* amorphous InGaZnO4, In atom (bonded to 5 O at 2.04 to 2.32 Å), pristine, quenched model 1: HSE06 on r2SCAN geometries (remark: such values missed their lab check, which had only other elements; a learned potential made the glass) quadrupole coupling C_Q of ¹¹⁵In 282 MHz
* amorphous oxide with a metal composition of In:Ga:Zn = 4:2:3, In atom (bonded to 5 O at 2.10 to 2.30 Å), pristine, quenched model 6: r2SCAN (remark: such values missed their lab check, which had only other elements; a learned potential made the glass) quadrupole coupling C_Q of ¹¹⁵In 217 MHz, field-gradient asymmetry η 0.62